Computed values

| Compound | System | Theory | Remark | Result |
|---|---|---|---|---|
| bilayer of H-MoSTe (S-Mo-Te from the bottom) on MoSe2 in AbA AcA stacking | atomic planes listed from the bottom, A/B/C for anions, layers strained to share one in-plane unit cell | r2SCAN+rVV10 | not checked against measurements | energy relative to AbA BaB stacking 74.41 meV per unit cell; interlayer spacing between the facing atomic planes 3.730 Å; electrostatic potential step (vacuum above minus below) 1462.1 mV |
| bilayer of H-WSTe (Te-W-S from the bottom) on WSe2 with its upper layer shifted 1/6 of the cell's long diagonal from AbA AcA stacking | sites lettered from the bottom, anions in capitals, strained to a common lattice, AbA BaB is at 1/3 | r2SCAN+rVV10 | not checked against measurements | energy relative to AbA BaB stacking 49.13 meV per unit cell; interlayer spacing between the facing atomic planes 3.783 Å; electrostatic potential step (vacuum above minus below) -1398.5 mV |
| an antiparallel bilayer of MoSe2 on WSe2 in AbA CbC stacking | sites lettered from the bottom, anions in capitals, strained to a common lattice | LDA | not checked against measurements | energy relative to AbA BaB stacking 36.03 meV per unit cell; interlayer spacing between the facing atomic planes 3.206 Å; electrostatic potential step (vacuum above minus below) -41.5 mV; interlayer shear mode of rigid layers 10.7 cm-1; interlayer breathing mode of rigid layers 23.4 cm-1 |
| bilayer of H-MoSTe (S-Mo-Te from the bottom) on WSe2 with its upper layer shifted 7/12 of the cell's long diagonal from AbA AcA stacking | sites lettered from the bottom, anions in capitals, strained to a common lattice, AbA BaB is at 1/3 | r2SCAN+rVV10 | not checked against measurements | energy relative to AbA BaB stacking 17.03 meV per unit cell; interlayer spacing between the facing atomic planes 3.220 Å; electrostatic potential step (vacuum above minus below) 1393.8 mV |
| a bilayer of MoSSe (Se-Mo-S from the bottom) on WSe2 in AbA CbC stacking | sites lettered from the bottom, anions in capitals, strained to a common lattice | optB86b-vdW | not checked against measurements; sensitive to the choice of valence shells | energy relative to AbA BaB stacking 26.40 meV per unit cell; interlayer spacing between the facing atomic planes 3.326 Å |
| monolayer WS2 on monolayer MoS2 in the antiparallel AbA CbC configuration | atomic planes listed from the bottom, A/B/C for anions, layers strained to share one in-plane unit cell | r2SCAN+rVV10 | not checked against measurements | energy relative to AbA BaB stacking 16.26 meV per unit cell; interlayer spacing between the facing atomic planes 3.194 Å; electrostatic potential step (vacuum above minus below) 29.5 mV; interlayer shear mode of rigid layers 14.6 cm-1; interlayer breathing mode of rigid layers 30.4 cm-1; electron transfer from the lower layer to the upper -0.86 ×10¹² cm⁻² |
| antiparallel bilayer of MoSe2 midway between AbA BaB and AbA CbC stacking | stacking sequence read from the bottom up, capital letters denote anions | rev-vdW-DF2 | not checked against measurements; sensitive to the choice of valence shells | energy relative to AbA BaB stacking 25.49 meV per unit cell; interlayer spacing between the facing atomic planes 3.306 Å |
| bilayer of WSSe (S-W-Se from the bottom) on WSSe (Se-W-S from the bottom) in AbA AcA stacking | stacking sequence read from the bottom up, capital letters denote anions | LDA | not checked against measurements | energy relative to AbA BaB stacking 66.45 meV per unit cell; interlayer spacing between the facing atomic planes 3.604 Å |
| an antiparallel bilayer of WS2 in AbA AcA stacking | sites lettered from the bottom, anions in capitals | optB86b-vdW | not checked against measurements; sensitive to the choice of valence shells | energy relative to AbA BaB stacking 65.53 meV per unit cell; interlayer spacing between the facing atomic planes 3.619 Å |
| AbA-CbC-stacked bilayer of Janus WSSe (Se-W-S, bottom to top) on WSe2 | atomic planes listed from the bottom, A/B/C for anions, layers strained to share one in-plane unit cell | r2SCAN+rVV10 | not checked against measurements | energy relative to AbA BaB stacking 24.51 meV per unit cell; interlayer spacing between the facing atomic planes 3.408 Å; electrostatic potential step (vacuum above minus below) -696.7 mV; interlayer shear mode of rigid layers 9.4 cm-1; interlayer breathing mode of rigid layers 23.7 cm-1; electron transfer from the lower layer to the upper -0.25 ×10¹² cm⁻² |